ferberite (iron tungstate) | r2SCAN+U | volumetric mass density 7.46 g/cc | signed distance to the hull of all other phases (positive above) -78 meV/atom; vs experiment: density 7.391 g/cm³ (monoclinic)
PrCu2Si2 (space group I4/mmm) | r2SCAN | median-to-maximum ratio of the plasma frequencies along the three principal axes 0.98 | flat-surface absorptance averaged over the solar spectrum 46 % | luminous transmittance in daylight (10 nm film) 27 % | quasi-static Q_LSPR (−ε1/ε2) at 633 nm 0.00 | reflectance at 633 nm 53 % | 633 nm reflectivity contrast between light polarizations 1 points
Ba3O2Cl (space group C2/m) | r2SCAN (remark: the magnetic order is undecided) | magnetization M 0.07 μB/atom
SnBeAg2Te4 (space group I-4) | HSE06 | highest zone-centre vibrational wavenumber from HSE06, excluding the LO shift 432 1/cm | integrated molar absorption coefficient of the strongest IR line at the HSE06 level 668 km/mol per formula unit | total IR intensity per unit volume (HSE06) 5.68 km/mol per Å³ | strongest IR line intensity normalized to the sum of all IR intensities, calculated with HSE06 49 % | position of the strongest IR peak (HSE06) 432 1/cm